Calculated properties

Crystal & Symmetry & Theory & Result \\
\hline
PdAcSbH & #156 & r2SCAN meta-GGA & ρλ product along the least favorable axis 36.0 ×10⁻¹⁶ Ω m² \\
La8SbAs3Te4 & #166 & r²SCAN+rVV10 & ρλ product along the least favorable axis 35.0 ×10⁻¹⁶ Ω m² \\
Mn2NiTe4 & #12 & r2SCAN meta-GGA & ρλ product along the least favorable axis 34.3 ×10⁻¹⁶ Ω m²; current spin polarization 57 % \\
YPdPtAu & Pmmm & r2SCAN meta-GGA & ρλ product along the least favorable axis 56.3 ×10⁻¹⁶ Ω m² \\
La4AgGeO & Cmcm & r2SCAN meta-GGA & ρλ product along the least favorable axis 46.0 ×10⁻¹⁶ Ω m² \\
InPd2BaSi & #129 & r2SCAN meta-GGA & ρλ product along the least favorable axis 25.3 ×10⁻¹⁶ Ω m² \\
CuRu3Zr4 & #47 & r2SCAN meta-GGA & ρλ product along the least favorable axis 21.1 ×10⁻¹⁶ Ω m² \\
In2Zn9Ca3 & #71 & r2SCAN meta-GGA & ρλ product along the least favorable axis 18.2 ×10⁻¹⁶ Ω m² \\